Computed values

The (010) surface of In4Sn (space group C2/m) (3.6 Å film) was studied in DFT (PBE), where its average nearest-neighbor distance equals 3.123 Å, its vertical distance between the film's topmost and bottommost nuclei equals 1.645 Å and its minimum atomic pair distance r_min equals 3.103 Å.
Within DFT (PBE), the (100) surface of CuNbO3 (space group C2/m) (10.2 Å film) is found to have an average nearest-neighbor distance of 1.876 Å, a vertical distance between the film's topmost and bottommost nuclei of 9.276 Å and a minimum atomic pair distance r_min of 1.800 Å.
Within PBE+D3(BJ), a sheet of SnSSe (space group Cm) (1 layer) is found to have an average nearest-neighbor distance of 2.627 Å, a vertical distance between the top and bottom atoms of 3.433 Å, a unit-cell edge length a of 3.749 Å and a cell length b of 32.29 Å.
Within DFT (PBEsol), m-zirconia (001) (slab thickness = 10.4 Å) is found to have an average nearest-neighbor distance of 2.016 Å, a vertical distance between the film's topmost and bottommost nuclei of 9.958 Å and a minimum atomic pair distance r_min of 1.964 Å.
Within DFT (PBEsol), the (110) surface of thortveitite (Sc2Si2O7) (space group C2/m) (15.2 Å film) is found to have an average nearest-neighbor distance of 1.712 Å, a vertical distance between the film's topmost and bottommost nuclei of 14.34 Å and a minimum atomic pair distance r_min of 1.617 Å.
An atomically thin sheet of antimony trisulfide (space group R-3m) (2-layer slab) was studied in PBE+D3(BJ), where its average nearest-neighbor distance equals 2.702 Å, its vertical distance between the top and bottom atoms equals 15.60 Å and its average layer-to-layer distance equals 9.101 Å.
Within DFT (PBEsol), ordered Sc0.5In0.5N (11-20) (space group R-3m) (slab thickness = 6.5 Å) is found to have an average nearest-neighbor distance of 2.118 Å, a vertical distance between the film's topmost and bottommost nuclei of 4.795 Å and a minimum atomic pair distance r_min of 2.052 Å.
The (11-20) surface of CoCuAl3 (space group P3m1) (6.1 Å film) was studied in DFT (PBEsol), where its average nearest-neighbor distance equals 2.402 Å, its vertical distance between the film's topmost and bottommost nuclei equals 4.220 Å and its minimum atomic pair distance r_min equals 2.317 Å.
A (010) film of RhSi (about 9 Å thick, with Ir for the outermost Rh) was studied in DFT (PBE), where its average nearest-neighbor distance equals 2.384 Å, its vertical distance between the top and bottom atoms equals 7.628 Å and its nearest-neighbour separation between a substitutional atom and the host film equals 2.341 Å.
Within DFT (LDA), the (110) surface of MnCrGa2 (space group Fm-3m) (6.2 Å film) is found to have an average nearest-neighbor distance of 2.504 Å, a vertical distance between the film's topmost and bottommost nuclei of 4.545 Å and a minimum atomic pair distance r_min of 2.474 Å.
Within DFT (PBEsol), a thin film exposing the (111) face of NbCd3 (~12 Å thick, outermost Cd replaced by Pb) is found to have an average nearest-neighbor distance of 2.953 Å, a vertical distance between the top and bottom atoms of 10.38 Å and a nearest-neighbour separation between a substitutional atom and the host film of 3.023 Å.
Within DFT (LDA), the (100) surface of VIrO4 (space group Cmmm) (9.4 Å film) is found to have an average nearest-neighbor distance of 1.877 Å, a vertical distance between the film's topmost and bottommost nuclei of 8.921 Å and a minimum atomic pair distance r_min of 1.739 Å.
Within DFT (r2SCAN), ordered Mg0.2Cd0.2Zn0.6Se (100) (space group Imm2) (slab thickness = 8.2 Å) is found to have an average nearest-neighbor distance of 2.446 Å, a vertical distance between the film's topmost and bottommost nuclei of 6.652 Å and a minimum atomic pair distance r_min of 2.402 Å.
Within DFT (PBE), In6Al (110) (space group C2/m) (slab thickness = 9.6 Å) is found to have an average nearest-neighbor distance of 2.979 Å, a vertical distance between the film's topmost and bottommost nuclei of 8.599 Å and a minimum atomic pair distance r_min of 2.720 Å.
rutile hafnium oxide (001) (slab thickness = 8.0 Å) was studied in DFT (PBEsol), where its average nearest-neighbor distance equals 2.001 Å, its vertical distance between the film's topmost and bottommost nuclei equals 6.393 Å and its minimum atomic pair distance r_min equals 1.949 Å.
A (001) film of MgAg2 (about 10 Å thick ({0001} on the underlying hexagonal axes), with Al for the outermost Ag) was studied in DFT (PBEsol), where its average nearest-neighbor distance equals 2.805 Å, its vertical distance between the top and bottom atoms equals 7.620 Å and its nearest-neighbour separation between a substitutional atom and the host film equals 2.776 Å.
Within DFT (PBEsol), ordered Cd0.5Zn0.5S0.5Se0.5 (11-20) (space group P3m1) (slab thickness = 4.0 Å) is found to have an average nearest-neighbor distance of 2.332 Å, a vertical distance between the film's topmost and bottommost nuclei of 2.795 Å and a minimum atomic pair distance r_min of 2.243 Å.
Within PBE+D3(BJ), an atomically thin sheet of ZrAsBr (space group P3m1) (1L) is found to have an average nearest-neighbor distance of 2.690 Å, a vertical distance between the top and bottom atoms of 3.282 Å and a unit-cell edge length a of 3.779 Å.
The (100) surface of Ni2CuSn (space group Ama2) (8.5 Å film) was studied in DFT (PBEsol), where its average nearest-neighbor distance equals 2.521 Å, its vertical distance between the film's topmost and bottommost nuclei equals 6.771 Å and its minimum atomic pair distance r_min equals 2.472 Å.
Within DFT (PBE), a thin film exposing the (100) face of AgAl3 (roughly 10 Å in thickness, a {111} face of the cubic parent, outermost aluminum substituted with indium) is found to have an average nearest-neighbor distance of 2.830 Å, a vertical distance between the top and bottom atoms of 10.66 Å and a nearest-neighbour separation between a substitutional atom and the host film of 2.835 Å.
Within PBE+D3(BJ), an atomically thin sheet of germanium diselenide (space group P-3m1) (1L) is found to have an average nearest-neighbor distance of 2.569 Å, a vertical distance between the top and bottom atoms of 3.045 Å and a unit-cell edge length a of 3.585 Å.
Within DFT (PBEsol), the (110) surface of BaGe5 (space group Imma) (4.2 Å film) is found to have an average nearest-neighbor distance of 2.626 Å, a vertical distance between the film's topmost and bottommost nuclei of 3.086 Å and a minimum atomic pair distance r_min of 2.484 Å.
ZrGeSi (010) (space group Fdd2) (slab thickness = 9.1 Å) was studied in DFT (PBE), where its average nearest-neighbor distance equals 2.613 Å, its vertical distance between the film's topmost and bottommost nuclei equals 6.897 Å and its minimum atomic pair distance r_min equals 2.532 Å.
Within DFT (PBEsol), the (110) surface of sinoite (disilicon dinitride oxide) (slab thickness = 18.8 Å) is found to have an average nearest-neighbor distance of 1.662 Å, a vertical distance between the film's topmost and bottommost nuclei of 17.20 Å and a minimum atomic pair distance r_min of 1.606 Å.